TiCdP$_{2}$ in No. 160 by LAK -> CBM effective mass 1.06 m₀
Al$_{4}$PAs$_{3}$ in No. 25, ε$_{biax}$ = +0.75% in the (001) plane by RPBE (remark: doubtful) -> CBM effective mass 0.32 m₀
Cd$_{2}$Mg$_{2}$STe$_{3}$ in No. 25 by r²SCAN -> CBM effective mass 0.18 m₀
sinoite (disilicon dinitride oxide), uniaxially strained by -2% along [100] by SCAN -> CBM effective mass 0.45 m₀
Ti$_{3}$HfO$_{8}$ in No. 47 by revPBE (remark: doubtful) -> CBM effective mass 0.97 m₀
HfZrSiO$_{6}$ in No. 3, 1 GPa by optB88-vdW -> CBM effective mass 0.60 m₀
W$_{2}$S$_{3}$Te in No. 44 by rev-vdW-DF2 -> CBM effective mass 0.45 m₀
NiBrI in No. 160 by GGA-PBE -> CBM effective mass 2.10 m₀
Pb2HfZrO6 in P4/mmm by GGA-PBEsol (remark: doubtful) -> CBM effective mass 0.26 m₀
ilmenite CdSnO3 in R-3, +3% biaxial strain in the (11-20) plane by GGA-PBEsol -> CBM effective mass 0.15 m₀
PbHgSe$_{2}$ in No. 156 by DFT-LDA -> CBM effective mass 0.12 m₀
GaVC₂ in R3m by AM05 -> CBM effective mass 0.56 m₀
Mo$_{2}$SSe$_{2}$Te in No. 156 by rSCAN -> CBM effective mass 0.57 m₀
Ga5P2As3 in R3m, -4.5% biaxial strain in the (0001) plane, other dimensions held by GGA-PBE (remark: doubtful) -> CBM effective mass 0.07 m₀
In$_{2}$SeS in No. 186 by DFT-LDA -> CBM effective mass 0.09 m₀
TiSi$_{2}$O$_{6}$ in No. 21 by r²SCAN (remark: doubtful) -> CBM effective mass 3.61 m₀
Ti$_{3}$SrBa$_{2}$O$_{9}$ in No. 65, uniaxially strained by +1.6% along [100] by r²SCAN (remark: doubtful: the result may have an error that comes from the set-up or the analysis) -> CBM effective mass 0.64 m₀
Mo$_{3}$WS$_{8}$ in No. 187, ε$_{biax}$ = -0.5% in the (0001) plane by PBE+D3(BJ) -> CBM effective mass 0.56 m₀
YScTaNbO8 in P2, -1.2% uniaxial strain along [001] by r²SCAN -> CBM effective mass 2.21 m₀
MgLa$_{4}$OS$_{6}$ in No. 186, +3% axial strain along [0001] at fixed cross-section by GGA-PBE -> CBM effective mass 3.19 m₀
cubic potassium hexafluoromanganate, at the lattice parameters of Rb$_{2}$MnF$_{6}$ by GGA-PBEsol (remark: doubtful) -> CBM effective mass 9.26 m₀
Ru$_{2}$GeSi in No. 4 by r2SCAN+rVV10 (remark: doubtful: the gap is so narrow that the bands may be inverted) -> CBM effective mass 1.26 m₀
CaNa$_{2}$NI in No. 123 by mBJ -> CBM effective mass 0.32 m₀
PbZrSrBaO$_{6}$ in No. 216 by GGA-PBE -> CBM effective mass 0.38 m₀
Al$_{2}$GaInO$_{6}$ in No. 8, ε$_{biax}$ = +1.5% in the (010) plane by GGA-PBEsol -> CBM effective mass 0.29 m₀
Mg$_{8}$S$_{7}$Se in No. 156, uniaxially strained by +0.5% along [0001] by GGA-PBE -> CBM effective mass 0.25 m₀
Mg6S4TeSe in R3 by PBE+D3 -> CBM effective mass 0.24 m₀
SnHgMgGeO$_{6}$ in No. 146 by DFT-LDA -> CBM effective mass 0.20 m₀
YLa$_{3}$O$_{6}$ in No. 6, -1.5% (001) biaxial strain, out-of-plane dimension fixed by SCAN -> CBM effective mass 1.23 m₀
GeSiO$_{4}$ in No. 5 by GGA-PBE -> CBM effective mass 0.61 m₀
AlGaO$_{3}$ in No. 161, ε$_{biax}$ = -1.6% in the (0001) plane by GLLB-SC -> CBM effective mass 0.38 m₀
rock salt rubidium hydride by GGA-PBEsol -> CBM effective mass 0.46 m₀